[DFT (PBEsol)] Pb2CdS2Se (P1) (remark: doubtful: it relaxed to a cell whose proportions differ from the given one's by over 8%; without LO-TO splitting): highest zone-center phonon frequency = 256 cm⁻¹
[BEEF-vdW] TaW5Mo4 (P4/mmm), (110) surface, 8.9 Å film (remark: doubtful: it includes the strain energy of another functional's geometry): surface energy = 3.2 J/m²
[r2SCAN+SOC] PdGa3Sn (P21/m), (010) surface, 5.8 Å film: work function = 4.5 eV
[hybrid DFT (HSE06)] (100) F5K2NaOTi surface (I4mm, No. 107), 5.9 Å thick film: electron affinity = 1.4 eV
[hybrid DFT (HSE06)] AsRh4Sb3Zr4 (P-43m, No. 215): shear modulus (Hill average) = 72.47 GPa, Young's modulus (Hill average) = 188.4 GPa, energy of mixing from ZrRhSb and ZrRhAs in the F-43m structure = 16.93 meV/atom, Poisson's ratio (Hill average) = 0.300, longitudinal speed of sound in a polycrystal = 5.487 km/s, transverse speed of sound in a polycrystal = 2.932 km/s
[SCAN+rVV10] Ca2Au2PSb (P3m1), neutral P vacancy, 24-atom cell (remark: doubtful): density of states within about 0.4 eV of the Fermi level = 0.170 states/eV per atom
[PBEsol+D3] (100) Ge2SiSn3 surface (I-4m2, No. 119), slab thickness 8.6 Å, H-passivated: electron affinity = 3.7 eV
[rVV10] B2Mn2Y (I4/mmm, No. 139): density of states within about 0.2 eV of the Fermi level = 0.627 states/eV per atom, spin polarisation near the Fermi level = 33.88 %, largest spin moment on one atom = 0.831 μB
[DFT (r2SCAN)] α-NbO2 (I41/a), neutral O vacancy (site 4 of 4), 48-atom cell: mean outward shift of the defect site's first shell of neighbours = 0.038 Å, largest shift of a host atom = 0.201 Å
[MACE-MPA-0 (machine-learned potential)] scheelite-type zirconium orthosilicate, B on the Si site (B_Si), 1 out of 10: substitution energy = 3.5 eV
[HISS] (110) Ir4Mn surface (I4/m, No. 87), 8.5 Å thick film (remark: not the ground state; doubtful: it includes the strain energy of another functional's geometry): surface energy = 3.4 J/m²
[DFT (PBEsol)] BrCaO, Te on the Br site (Te_Br) in a sheet, 1 out of 8 (remark: doubtful: the cell isn't fully relaxed): work function = 6.2 eV
[SCC-DFTB (tight binding)] (10-11) 4H hexagonal elemental silver surface, 6.6 Å thick film: density of states within about 0.2 eV of the Fermi level = 0.351 states/eV per atom
[hybrid DFT (HSE06)] TaV5W6 (Immm, No. 71): computed band gap = 0.0 eV
[SevenNet-l3i5 (machine-learned potential)] AuGa2Pd2 (P4/mbm, No. 127), Cd on the Au site (Cd_Au), 1 out of 6: substitution energy = -0.2 eV
[DFT (PBEsol)] (010) ordered In0.5Al0.5N surface (Pna2_1, No. 33), 10.0 Å thick film: electron affinity = 4.3 eV